DFT results

crystal	symmetry	case	method	remark	energy of formation [eV/atom]
In6NSb3As2	Cm	-	MS-PBEl	doubtful: it includes the strain energy of another functional's geometry	0.02
B82-Zr2Al	P63/mmc	-	r2SCAN meta-GGA	-	-0.40
Si3CN4	Pm	-	PET-MAD-S 1.6 (machine-learned potential)	-	-0.49
Sc2BiSbSe6	Cm	-	r2SCAN+D3(BJ)	-	-1.14
Zr2Ti2As4Te3Se	C2	-	N12	doubtful: it includes the strain energy of another functional's geometry	-0.84
MgHf2S4	C2/m	-	HSE06 hybrid DFT	doubtful: it includes the strain energy of another functional's geometry	-1.61
SrSe3	P-421m	-	HSE06 hybrid DFT	-	-1.07
Mo2Se3Te	P2/m	2D form, 1-layer	r2SCAN+D3(BJ)	-	-0.54
TaCo2Al	Fm-3m	-	HSE06 hybrid DFT	doubtful: it includes the strain energy of another functional's geometry	-0.57
Ru2BiPb3	C2/m	-	PET-MAD-S 1.6 (machine-learned potential)	doubtful	0.23
Au3Sn2Sb2	C2/m	-	HSE06 hybrid DFT	doubtful: it includes the strain energy of another functional's geometry	-0.07
BaBi2F12	P-1	2D form, 1-layer	PBEsol+D3(BJ)	doubtful: it includes the strain energy of another functional's geometry	-2.24